Simulation summary

| Crystal | Space group | Method | Computed band gap [eV] |
|---|---|---|---|
| triclinic Zr8Nb7MoC16 | P-1 | r²SCAN | 0.0 |